Within r2SCAN meta-GGA, hcp zinc metal (P6₃/mmc, No. 194) (at 10 GPa) is found to have an a-axis length of 2.544 Å, a unit cell dimension c of 4.717 Å, a mass per unit volume of 8.213 g cm⁻³, a mean NN distance of 2.544 Å, a minimum first-shell distance around Zn of 2.544 Å and a longest Zn bond length in the first coordination shell of 2.544 Å. In the lab, Zn (P63/mmc) at ambient pressure shows a density of 7.134 g/cm³ (near STP). In the lab, Zn (hcp, P63/mmc) at ambient pressure shows a = 2.66, c = 4.95 Å. Within DFT (PBE), strontium copper oxide (SrCu₂O₂) (I4₁/amd, No. 141) is found to have a mean atomic volume of 15 Å³/atom. magnesium germanium nitride (MgGeN₂) (R3m, No. 160) was studied in DFT (PBE), where its mean atomic volume equals 12 Å³/atom. AuAg₃ intermetallic (P6̄m2, No. 187) was studied in DFT (PBEsol), where its electronic DOS in a window of about ±0.2 eV centered on the Fermi energy equals 0.281 states/eV per atom and its mean Fermi velocity ⟨vF⟩ equals 12.79 10⁵ m/s. Within DFT (PBE), CaTiO3 (Pm-3m) (on the lattice of SrTiO3) is found to have a theoretical minimum direct band gap of 2.260 eV. When unstrained CaTiO3 (orthorhombic perovskite, Pnma) is measured, the smallest direct gap is 3.5 eV (Gamma-Gamma, approximate). Al7PAs5Sb (Cm) (on the lattice of Ga7PAs5Sb) was studied in DFT (PBEsol) (remark: doubtful: the gap is so narrow that the bands may be inverted), where its mh* (harmonic average over directions) equals 0.285 mₑ. MnFe₃Pt₂Pd₂ intermetallic (Pmmm, No. 47) was studied in MACE-MPA-0 (machine-learned potential), where its E_form equals -0.1 eV atom⁻¹. Within SevenNet-l3i5 (machine-learned potential), ordered Hf₀.₅Zr₀.₅O₂ (P2₁/m, No. 11) is found to have an E_form of -3.4 eV atom⁻¹.